Computed values

cubic In<sub>2</sub>O<sub>3</sub>, magnesium–molybdenum complex (MgIn–MoIn), charge +1, spin 1/2, on the In site with 6 O at a mean 2.18 Å and the In site with 6 O at a mean 2.19 Å, about C1 symmetry, nucleus: In with 6 O at 2.12 to 2.27 Å, 3.4 Å from the atom with the most spin by r2SCAN on HSE06 geometries (remark: the isotropic part lacks core polarization) -> isotropic hyperfine coupling constant a<sub>iso</sub> for ¹¹⁵In 266 MHz, axial hyperfine parameter b for indium-115 (with A∥ = a + 2b) 4.96 MHz
InP, sodium replacing indium (NaIn), charge -1, spin 1/2, about C3v symmetry, nucleus: In with 4 P at 2.55 to 2.57 Å, 2.56 Å from the atom with the most spin, mean of 3 alike by PBEsol on HSE06 geometries (remark: the isotropic part lacks core polarization) -> isotropic hyperfine coupling constant a<sub>iso</sub> for ¹¹⁵In -65.8 MHz, axial hyperfine parameter b for indium-115 (with A∥ = a + 2b) -2.19 MHz